DFT results

Within rev-vdW-DF2, a sheet of Ga₂SeS (R3m) (thickness of 3 layers) (remark: doubtful) is found to have a CBM depth below vacuum of 4.1 eV.
SrCa₅S₆ (010) (C2/m) (12.1 Å thick layer) was studied in r2SCAN, where its CBM depth below vacuum equals 2.2 eV.
Within HSE06, tripotassium vanadate (100) (I-42m) (5.6 Å thick layer) is found to have a CBM depth below vacuum of 0.7 eV.
Within r2SCAN+rVV10, Ga₂NP (010) (Cm) (5.3 Å thick layer) is found to have a CBM depth below vacuum of 4.2 eV.